First-principles data

Within DFT-PBE, Y3Sc4N7 (C2/m, #12) is found to have a heat of formation of -1.79 eV per atom.
Ti4AlN3 MAX phase was studied in LAK (remark: doubtful: it includes the strain energy of another functional's geometry), where its heat of formation equals -1.55 eV per atom.
Within TPSS, ordered Sn0.5Si0.5O2 (P2, #3) (remark: doubtful: it includes the strain energy of another functional's geometry) is found to have a heat of formation of -2.12 eV per atom.
Experimentally, Ga2O3 (C2/m) has a formation enthalpy of -260.3 kcal/mol (β, 298 K). β-Ga2O3 (C2/m) was studied in DFT-PBE, where its heat of formation equals -1.84 eV per atom.
Within DFT-PBE, Ba3ZrHf2O9 (Cmmm, #65) is found to have a heat of formation of -3.35 eV per atom.
SnSi5Ge6 (Pm) was studied in PET-OMat-S (machine-learned potential), where its heat of formation equals 0.05 eV per atom.
Within DFT-PBEsol, MgTi2P2Cl2 (Cm, #8) is found to have a heat of formation of -1.00 eV per atom.
ordered Ge0.5Sn0.5O2 (P6_3mc, #186) was studied in DFT-PBE, where its heat of formation equals -1.35 eV per atom.
Within DFT-PBE, Ba3HfZr2O9 (P4/mmm) is found to have a heat of formation of -3.32 eV per atom.
Within MACE-MPA-0 (machine-learned potential), Pb2HfTiO6 (P4mm) is found to have a heat of formation of -2.58 eV per atom.
Co3AsO4F3 (R3, #146) was studied in PBE+U, where its heat of formation equals -1.78 eV per atom.
Within SevenNet-0 (machine-learned potential), Lu2ScAlO6 (P4/mmm) is found to have a heat of formation of -3.03 eV per atom.